compound & symmetry & case & theory & remark & result \\
\hline
reaction Ir(EtCp)(chd)* + O* → Ir(EtCp)* + cyclo[CH(O)CHCH2CH2CHCH]* on Ir(111) precovered with 5.0 O per nm² & - & 1.61 nm² cell, chd: 1,3-cyclohexadiene & harmonic transition-state theory on r²SCAN+rVV10//rev-vdW-DF2 & the same calculation in rev-vdW-DF2 missed its lab check on clean surfaces' barriers; an adsorbed state may be short-lived; the barrier may be too high, as the path starts above the reactants' lowest state; a lower path, on which other bonds change too, may exist; the barrier may be too low, as DFT didn't follow the whole path; the path may rise further; only an estimate, as no saddle converged; may be too fast, as any rise to the separated fragments isn't counted & base-10 logarithm of the per-site forward rate constant in s⁻¹ at 200 °C and unit coverages -11.0; base-10 logarithm of the per-site forward rate constant in s⁻¹ at 300 °C and unit coverages -6.8; base-10 logarithm of the per-site forward rate constant in s⁻¹ at 400 °C and unit coverages -3.8 \\
bare α-Al$_2$O$_3$(0001) slab & - & band of the umbrella of CH3 bonded to Si (3 modes per cell) at the reacting site after the step SiMe3Cl → SiMe3* + Cl*, 1.4 nm² cell & rev-vdW-DF2 & such values missed their lab check in r2SCAN+rVV10; other bonds also changed, which the equation doesn't show; the product may have lower forms & intensity-weighted harmonic frequency ΣI_iω_i/ΣI_i 1232 cm⁻¹ \\
SiH3Cl adsorbed on Si-terminated CoSi2(111) precovered with 1.8 PF3 per nm² & - & 1.12 nm² cell & r²SCAN+rVV10//rev-vdW-DF2 & the same calculation in rev-vdW-DF2 missed its lab check on clean surfaces & ΔE$_{ads}$ (negative for stable adsorption) -0.34 eV; change in adsorption energy relative to the clean surface (positive = weaker binding) -0.05 eV \\
α-quartz SiO2 & P3221 & S on O's site next to Sn on Si's site, charge +1, spin 1/2, about C1 symmetry, nucleus: O with 2 Si at 1.62 Å, 3.3 Å from the atom with the most spin & r²SCAN on HSE06 geometries & - & C$_Q$(¹⁷O) -4.94 MHz; N↑ − N↓ in the atom's Voronoi cell 0.017 electrons \\
monoclinic ZrO2 & P21/c & Mg on Zr's site next to Y on Zr's site, charge 0, spin 1/2, about C1 symmetry, nucleus: O with 3 Zr at 2.06 to 2.16 Å, 3.33 Å from the atom with the most spin & HSE06 & - & ¹⁷O HFC principal value A$_{ii}$ (lowest in magnitude) -1.99 MHz; ¹⁷O HFC principal value A$_{ii}$ (second largest in magnitude) -2.11 MHz; largest-magnitude principal value of the ¹⁷O hyperfine tensor -34.7 MHz; core-polarisation term of the isotropic ¹⁷O HFCC 9.17 MHz \\
Mo(CH$_2$CHCHCH$_2$)$_3$* → Mo(CH$_2$CHCHCH$_2$)$_2$(CH$_2$CHCCH$_2$)* + H* on Mo(110) precovered with 11.4 H/nm² & - & 1.75 nm² cell & optB88-vdW//rev-vdW-DF2 & the same calculation in rev-vdW-DF2 missed its lab check on clean surfaces' barriers; the clean surface was searched harder than the layer & difference in gas-referenced transition-state energy between the covered and clean surfaces (covered − clean) 3.09 eV \\
gas-phase dissociation Se(NEtMe)2 → Se(NEtMe) + NEtMe & - & - & B2GP-PLYP-D3(BJ)//ωB97X-D3(BJ) & not checked against measurements & bond dissociation energy D_0 1.74 eV \\
the reaction CF2C(O)CC(CF3)O* → CF3C(O)CC(CF)O* + F* on Al/Cu-terminated θ-CuAl2(101) & - & - & optB88-vdW//rev-vdW-DF2 & not checked against measurements & reaction energy E$_{rxn}$, non-interacting separate adsorbates -1.52 eV \\
4H-SiC & - & pair made of a silicon-site vacancy and antisite carbon on the silicon sublattice, on the hexagonal site of Si and the quasi-cubic site of Si, net spin 2 μB at charge -2 and 1 μB at charge -3 & HISS & the spin is unsure; such barriers missed their lab check, and real ones can be far lower & electron capture barrier E$_b$ (classical, CCD, initial charge state q = -2) 0.01 eV; Marcus barrier height for electron trapping at the defect with charge -2 0.01 eV \\
polar orthorhombic HfO$_2$ (space group 29) with cation-site Ca at 6.25% and compensating O vacancies on 3.12% of the O sublattice & - & (001) film at +2% biaxial strain, one quasi-random Hf30Ca2O62 cell, uniform polarization reversal through the tetragonal structure & HSE06 on r²SCAN+rVV10 geometries & - & calculated E$_g$ (at the transition state) 5.55 eV \\
Hf(NMe2)4 adsorbed on bare β-Si3N4(10-10) & - & coverage 0.76 per nm², intact & HSE06-D3//r²SCAN+rVV10 & not checked against measurements; at best metastable, as a reacted form is lower in r2SCAN+rVV10; a bond of the surface opens & binding energy to the surface (negative if bound) -5.24 eV \\
reaction Rh(MeCp)(chd)* + O* → Rh(cyclo[CH2CHCHCHCHCH])(MeCp)* + OH* on Rh(111) precovered with 7.6 O per nm² & - & 1.57 nm² cell, chd: 1,3-cyclohexadiene & optB88-vdW//rev-vdW-DF2 & the same calculation in rev-vdW-DF2 missed its lab check on clean surfaces' barriers; includes a transfer of charge that depends on the cell, and is probably overstated; the layer has a lower arrangement that the search missed; the layer rearranges into a higher form than its reference, and a lower one may exist; the search may have missed a lower arrangement of the layer & activation energy relative to the separately adsorbed reactants 0.65 eV \\
Ni2Al3 & P-3m1 & Co migration by the vacancy mechanism, on Ni's site, paired with a vacancy of Ni & RPBE on r²SCAN geometries & not checked against measurements & E$_b$(solute–vacancy), with E$_b$ > 0 for attraction 0.03 eV \\
GaN & - & pair made of fluorine at the nitrogen position and arsenic at the nitrogen position, charge +1, spin 1/2, about C1 symmetry & r²SCAN on HSE06 geometries & this charge is never the stable one & total spin population on the As atoms 0.03 electrons; total spin population on the F atoms 0.10 electrons; total spin population on the Ga atoms 0.53 electrons; total spin population on the N atoms 0.35 electrons \\
fluorinated monoclinic HfO$_2$($\bar{1}$11) surface (18.3 F/nm²) & - & C atom (bonded to 3 H and C) of intact adsorbed AlMe2(OiPr), coverage 0.76 per nm² & r²SCAN ΔSCF on r²SCAN+rVV10 geometries & not checked against measurements; the surface is metastable, as it has a lower form; a bond of the surface opens & C 1s binding energy minus that of C bonded to 3 H and one C in gaseous AlMe2(OiPr) 1.63 eV; initial-state part of the C 1s shift (relative to C bonded to 3 H and C in gaseous AlMe2(OiPr)) 2.41 eV; core-hole screening contribution to the C 1s shift relative to C bonded to 3 H and C in gaseous dimethylaluminium isopropoxide -0.78 eV \\
reaction Ru(C2H5)Cp(CO)2* → Ru(C2H5)Cp(CO)* + CO* on Ru(10-11) & - & - & r²SCAN+rVV10//rev-vdW-DF2 & this method puts whole depositions too far uphill; a bond is so stretched that an adsorbate may be little more than its pieces & reaction energy E$_{rxn}$, non-interacting separate adsorbates -1.30 eV \\
Pt(CH$_2$CHCH$_2$)$_2$* → Pt(CH$_2$CHCH$_2$)(CH$_2$CHCH)* + H* elementary reaction on Si-terminated PtSi ((011) facet, axes b < a < c) with an Pt precoverage of 17.7 per nm² & - & 1.58 nm² cell & rev-vdW-DF2 & this method missed its lab check on clean surfaces' barriers; the surface itself rearranges; DFT didn't follow the whole path & E$_a$ from the adsorbed reactant 1.31 eV \\
sublimation 1/2 Ga2(C5H9O2)2(C4H9)4(s) → GaC13H27O2(g) (C5H9O2 has SMILES [O-]CC1CCCO1, C4H9 has SMILES [CH2-]C(C)C) & - & molecular crystal, space group P-1, 1 formula unit per primitive cell, hypothetical packing copied from the Al analogue & r²SCAN-D4//rev-vdW-DF2 & the same calculation in rev-vdW-DF2 missed its lab check on differences between like compounds & electronic sublimation energy (no vibrational corrections) 147.3 kJ/mol; Δ$_{sub}$H at 298 K 142.9 kJ/mol \\
Ge(110) with one H on each top Ge atom & - & etch step (*Ge)(*GeH)2GeI + I2(g) → (*Ge)(*GeH)GeI2 + *GeHI (I2 breaking the Ge-Ge chain bond), 1.36 nm² cell & r²SCAN+rVV10 & not checked against measurements & best-site reaction energy, ΔE$_r$, with the separated reactants as the zero of energy 0.97 eV \\
IrSi & Pnma & interstitial F, most stable site, F takes a site of Si and pushes that atom out, F next to 1 Si and 1 Ir, host Si displaced off the lattice sites & r2SCAN & - & lowest of the three local vibrational mode energies of F (host atoms fixed) 20 meV; F LVM energy (middle of 3 modes, fixed host) 41 meV; energy of the highest of the three local vibrational modes of F in a frozen host lattice 67 meV \\
rhombohedral AlLaO$_3$ & R$\bar{3}$c, No. 167 & pair made of a lanthanum-site vacancy and nitrogen at the oxygen position, charge +1, C1 symmetry, further mode above the host's phonon bands: the 3rd highest of 3, largest on an O with 2 Al and 3 La as neighbours & r2SCAN & - & mode frequency (harmonic) 785 cm⁻¹ \\
amorphous indium gallium oxide with an atomic In:Ga ratio of 1:5 & - & O atom (of a hydroxyl; neighbours Ga at 1.86 Å (which has 4 O), In at 2.11 Å (6 O); H at 0.986 Å; 0.99 Å from the defect) at interstitial H (charge -1; as a hydroxyl; nearest metals Ga at 2.2 Å, Ga at 2.4 Å, In at 2.7 Å, In at 3.0 Å and Ga at 3.2 Å) & HSE06 on r²SCAN geometries & such values missed their lab check; a learned potential made the glass; metals trap two of the electrons, and in HSE06 such forms are almost never as stable as charge +1; includes a lasting rearrangement of the glass & ¹⁷O quadrupole coupling C_Q (eQV_zz/h) 5.92 MHz; η (EFG) 0.49 \\
β-Ga2O3 & C2/m & N on O's site next to S on O's site, charge +1, on the O site with 3 Ga at 1.84 to 1.94 Å & r2SCAN & - & ⟨q$_{Bader}$⟩ over 2 O atoms at 3.6 Å from the defect centre -1.30 e; ⟨q$_{Bader}$⟩ over 2 O atoms at 4.0 Å from the defect centre -1.28 e \\
gaseous TaCl4(OAc) & - & name: (acetato)tetrachlorotantalum & G0W0@ωB97X-D3(BJ)//ωB97X-D3(BJ) & not checked against measurements & binding energy of the occupied level numbered 19 from the HOMO, degenerate sets counted once 17.9 eV; binding energy of the occupied level numbered 20 from the HOMO, degenerate sets counted once 19.6 eV; binding energy of the occupied level numbered 21 from the HOMO, degenerate sets counted once 24.6 eV; binding energy of the occupied level numbered 22 from the HOMO, degenerate sets counted once 25.1 eV; binding energy of the occupied level numbered 23 from the HOMO, degenerate sets counted once 25.3 eV; binding energy of the occupied level numbered 24 from the HOMO, degenerate sets counted once 31.5 eV \\
adsorbate-free Si(100) with tilted dimers in a p(2×2) arrangement & - & band of the bend of CH bonded to two C and Hf (the 2nd highest in wavenumber of 6 such; one mode per cell) at the reacting site after the step HfCp(NMe2)3 → Hf(C5H5)(NMe2)2* + NMe2*, 1.2 nm² cell & rev-vdW-DF2 & not checked against measurements; the product may have lower forms & out-of-plane IR intensity per cell 0.0 km/mol \\
rutile-phase TiO$_2$ containing 1 Y and 1 V in place of Ti atoms per 16 formula units & - & lowest arrangement found, stress-free, space group P1, the ideal rutile cell's axes a ≤ b & r²SCAN+rVV10 & this method missed its lab check; the rutile cell can't hold a distortion that may lower it; the cell is polar, so this may be a frozen ferroelectric's response; undoped rutile TiO2 comes out much too soft & a-axis soft-mode frequency 139 cm⁻¹; soft-mode frequency ω$_s$ in the b direction 139 cm⁻¹; soft-mode frequency along the c axis 72 cm⁻¹; proportion of the ionic dielectric response along a arising from the soft phonon 0.54; b-axis soft-mode contribution normalized to the b-axis ionic dielectric constant 0.36; soft-mode share of the c-axis lattice permittivity 0.16 \\
c-BN & - & antisite nitrogen on the boron sublattice, net spin 1 μB at charge +1 and 0 μB at charge 0 & r2SCAN & such energies were too low in their lab check & vertical PL energy, conduction band electron captured by the defect at q = +1 1.76 eV; vertical electron photoionization energy of the defect in charge state 0 3.58 eV; E$_{em}$ for hole capture at q = 0 (vertical, if radiative) 1.41 eV; E$_{opt}$ (vertical), hole photoionization to the valence band from charge +1 3.24 eV \\
a-SiOCN containing 11 at.% H (Si$_{40}$O$_{40}$N$_{18}$C$_{10}$H$_{14}$ cell) & - & reaction Si-N + CH3OH → Si-OCH3 + H-N of one molecule with one Si-N bond, mean over 3 typical bonds & r²SCAN+rVV10 & barely checked against measurements; the glass is a bond-switching model; probably about 0.2 eV too low, to judge by coupled cluster on molecules; at some sites the attacked bond doesn't fully break; at some sites a higher saddle may lie on the way & E$_{TS}$ (vs. free gas + empty glass) 2.07 eV; activation barrier ΔE‡ referenced to the molecule's most stable precursor state at the bond 2.49 eV \\
amorphous mixed oxide of indium, gallium and zinc in the atomic proportions 3:2:1 & - & In atom (bonded to 6 O at 2.09 to 2.36 Å), defect-free, quenched sample 4 & r²SCAN with semicore states & such values missed their lab check, which had only other elements; a learned potential made the glass & indium-115 quadrupolar coupling C_Q 339 MHz \\
Al(CH$_3$)Cl$_2$* → Al(CH$_3$)Cl* + Cl* step on Al-terminated D0₂₃-ZrAl$_3$(110) & - & - & r²SCAN+rVV10//rev-vdW-DF2 & the same calculation in rev-vdW-DF2 missed its lab check & E$_a$ from the adsorbed reactant 0.17 eV; E$_{TS}$ − E(gas-phase reactant) -1.87 eV \\
amorphous In-Ga-Zn oxide (In:Ga:Zn = 1:3:6) & - & O atom (bonded to 1 In and 2 Ga; 3.82 Å from the defect) at an O vacancy holding one H (charge +1; as H on metal; the missing O was bonded to 1 Ga and 3 Zn; nearest metals Zn at 1.6 Å, Ga at 2.3 Å, Zn at 2.5 Å, Ga at 3.0 Å and Zn at 3.2 Å) & r2SCAN & such values missed their lab check; a learned potential made the glass & ¹⁷O quadrupole coupling C_Q (eQV_zz/h) 4.90 MHz; η (EFG) 0.36 \\
α-AlF$_3$(01$\bar{1}$2) at its sixfold-coordinated site & - & ligand transfer F* + B(CH3)3 → CH3* + BF(CH3)2, which hands CH3 to a top Al atom (originally bonded to 6 F), 1.92 nm² cell & ωB97M-V//r²SCAN+rVV10 & r2SCAN+rVV10 missed its lab check on barriers; a higher saddle may lie on the way; a more strongly bound state lies off this path; the saddle may be that of another motion & overall energy barrier, desorption included (largest energy rise from any state to any later state) 1.31 eV \\